[DFT-r2SCAN] Ta₄Li₂O₁₁ (101̄4) surface in R3̄c: surface energy = 1.10 J m⁻²
[DFT-r2SCAN] FeLaSi (001) surface in P4/nmm: surface energy = 0.45 J m⁻²
[DFT-r2SCAN] ZrAs (001) surface in I4₁md: surface energy = 1.67 J m⁻²
[DFT-r2SCAN] CuV₂₃Sc₄Ge₂₄ (111̄) surface in C2: surface energy = 1.83 J m⁻²
[DFT-r2SCAN] Mo₇W₂₄Sb (110) surface in Fm3̄m: surface energy = 3.21 J m⁻²
[r2SCAN+rVV10] chalcopyrite BeSnAs2 in I-42d, (001) surface: surface energy = 1.08 J m⁻²
[DFT-r2SCAN] AlLiSe₂ (010) surface in Pna2₁: surface energy = 0.50 J m⁻²
[DFT-r2SCAN] CeGeO4 in I41/a, (112) surface: surface energy = 0.98 J m⁻²
[DFT-r2SCAN] LuNiSi2 in Cmcm, (001) surface, no spin: surface energy = 1.52 J m⁻²
[DFT-r2SCAN] ordered In₂Sn₀.₂₅Si₁.₇₅O₇ (100) surface in Cm (remark: may be polar): surface energy = 1.24 J m⁻²
[DFT-r2SCAN] CuBaSb (101̄2) surface in P6₃/mmc: surface energy = 0.63 J m⁻²
[DFT-r2SCAN] IrMo₃ (110) surface in Pm3̄n: surface energy = 3.05 J m⁻²
[r2SCAN+rVV10] YBO₃ (301) surface in Pnma: surface energy = 1.14 J m⁻²
[DFT-r2SCAN] Pd₂Ni₅ (101) surface in Ibam: surface energy = 1.79 J m⁻²
[r2SCAN+rVV10] Bi₂AgTe₄ (0001) surface in R3̄m: surface energy = 0.19 J m⁻²
[RPBE] Co₂Fe (110) surface in P4/mmm: surface energy = 2.04 J m⁻²